r²SCAN+rVV10 run on ordered Sr0.75Ca0.25Br1.5Cl0.5 in C2/m finished: electron band mass = 0.44 m_0